With scalar-relativistic r²SCAN, we obtain for an isolated neutral Hf–Hf atom pair (lowest of the calculated electronic states) an energy of the HOMO with the atoms 0.9 Å apart of -4.98 eV, an energy of the HOMO with the atoms 1 Å apart of -4.51 eV, an energy of the HOMO with the atoms 1.1 Å apart of -4.35 eV, an energy of the HOMO with the atoms 1.2 Å apart of -3.85 eV, an energy of the HOMO with the atoms 1.3 Å apart of -3.35 eV and an energy of the HOMO with the atoms 1.4 Å apart of -3.44 eV.

Calculations on the isolated neutral Sr–Tc diatomic system (lowest of the calculated electronic states) with scalar-relativistic r²SCAN yield an energy of the HOMO with the atoms 2.2 Å apart of -3.51 eV and an energy of the HOMO with the atoms 2.4 Å apart of -3.49 eV.

Calculations on the isolated neutral B–Ne diatomic system (lowest of the calculated electronic states) with scalar-relativistic r²SCAN yield an energy of the HOMO with the atoms 1.2 Å apart of -3.45 eV, an energy of the HOMO with the atoms 1.3 Å apart of -3.65 eV, an energy of the HOMO with the atoms 1.4 Å apart of -3.79 eV, an energy of the HOMO with the atoms 1.5 Å apart of -3.90 eV, an energy of the HOMO with the atoms 1.6 Å apart of -3.99 eV and an energy of the HOMO with the atoms 1.8 Å apart of -4.14 eV.

Calculations on the isolated neutral C–In diatomic system (lowest of the calculated electronic states) with scalar-relativistic r²SCAN yield an energy of the HOMO with the atoms 1 Å apart of -6.17 eV, an energy of the HOMO with the atoms 1.1 Å apart of -6.17 eV, an energy of the HOMO with the atoms 1.2 Å apart of -6.07 eV, an energy of the HOMO with the atoms 1.3 Å apart of -5.88 eV, an energy of the HOMO with the atoms 1.4 Å apart of -5.65 eV and an energy of the HOMO with the atoms 1.5 Å apart of -5.41 eV.

With scalar-relativistic r²SCAN, we obtain for the isolated neutral Au–Bi diatomic system (lowest of the calculated electronic states) an energy of the HOMO with the atoms 1.6 Å apart of -5.30 eV, an energy of the HOMO with the atoms 1.8 Å apart of -5.10 eV, an energy of the HOMO with the atoms 2 Å apart of -5.06 eV, an energy of the HOMO with the atoms 2.2 Å apart of -5.11 eV and an energy of the HOMO with the atoms 2.4 Å apart of -5.21 eV.

With scalar-relativistic r²SCAN, we obtain for the isolated neutral Te–Ba diatomic system (lowest of the calculated electronic states) an energy of the HOMO with the atoms 1.4 Å apart of -2.04 eV, an energy of the HOMO with the atoms 1.5 Å apart of -2.78 eV, an energy of the HOMO with the atoms 1.6 Å apart of -2.78 eV, an energy of the HOMO with the atoms 1.8 Å apart of -2.97 eV, an energy of the HOMO with the atoms 2 Å apart of -2.66 eV and an energy of the HOMO with the atoms 2.2 Å apart of -3.23 eV.

With scalar-relativistic r²SCAN, we obtain for an isolated pair of neutral Ga and Zr atoms (lowest electronic state found) an energy of the HOMO with the atoms 0.7 Å apart of -3.32 eV, an energy of the HOMO with the atoms 0.8 Å apart of -3.42 eV, an energy of the HOMO with the atoms 0.9 Å apart of -3.52 eV, an energy of the HOMO with the atoms 1 Å apart of -3.64 eV, an energy of the HOMO with the atoms 1.1 Å apart of -4.15 eV and an energy of the HOMO with the atoms 1.2 Å apart of -3.92 eV.

Calculations on the isolated neutral C–Ti diatomic system (lowest of the calculated electronic states) with scalar-relativistic r²SCAN yield an energy of the HOMO with the atoms 0.35 Å apart of -4.42 eV, an energy of the HOMO with the atoms 0.4 Å apart of -3.03 eV, an energy of the HOMO with the atoms 0.45 Å apart of -1.93 eV, an energy of the HOMO with the atoms 0.5 Å apart of -1.28 eV, an energy of the HOMO with the atoms 0.6 Å apart of -2.63 eV and an energy of the HOMO with the atoms 0.7 Å apart of -2.76 eV.

Calculations on the isolated neutral Ar–Ge diatomic system (lowest of the calculated electronic states) with scalar-relativistic r²SCAN yield an energy of the HOMO with the atoms 0.5 Å apart of -2.99 eV, an energy of the HOMO with the atoms 0.6 Å apart of -3.54 eV, an energy of the HOMO with the atoms 0.7 Å apart of -3.30 eV, an energy of the HOMO with the atoms 0.8 Å apart of -3.29 eV, an energy of the HOMO with the atoms 0.9 Å apart of -3.32 eV and an energy of the HOMO with the atoms 1 Å apart of -3.35 eV.

Calculations on an isolated pair of neutral Ag and Ir atoms (lowest electronic state found) with scalar-relativistic r²SCAN yield an energy of the HOMO with the atoms 1.5 Å apart of -4.25 eV, an energy of the HOMO with the atoms 1.6 Å apart of -4.42 eV, an energy of the HOMO with the atoms 1.8 Å apart of -4.50 eV, an energy of the HOMO with the atoms 2 Å apart of -4.57 eV, an energy of the HOMO with the atoms 2.2 Å apart of -4.65 eV and an energy of the HOMO with the atoms 2.4 Å apart of -4.55 eV.

Calculations on the isolated neutral S–Zn diatomic system (lowest of the calculated electronic states) with scalar-relativistic r²SCAN yield an energy of the HOMO with the atoms 1.1 Å apart of -7.53 eV, an energy of the HOMO with the atoms 1.2 Å apart of -7.22 eV, an energy of the HOMO with the atoms 1.3 Å apart of -6.96 eV, an energy of the HOMO with the atoms 1.4 Å apart of -6.73 eV, an energy of the HOMO with the atoms 1.5 Å apart of -6.54 eV and an energy of the HOMO with the atoms 1.6 Å apart of -6.36 eV.

With scalar-relativistic r²SCAN, we obtain for the isolated neutral Ni–Cu diatomic system (lowest of the calculated electronic states) an energy of the HOMO with the atoms 0.25 Å apart of -5.91 eV, an energy of the HOMO with the atoms 0.3 Å apart of -4.52 eV, an energy of the HOMO with the atoms 0.35 Å apart of -5.36 eV, an energy of the HOMO with the atoms 0.4 Å apart of -6.20 eV, an energy of the HOMO with the atoms 0.45 Å apart of -6.50 eV and an energy of the HOMO with the atoms 0.5 Å apart of -6.65 eV.